{"formula": "Zr2Ta", "sg": "P3m1, No. 156", "xc": "PET-MAD-S 1.6 (machine-learned potential)", "lowest optical phonon at the zone centre (negative if imaginary) [cm⁻¹]": 24.27}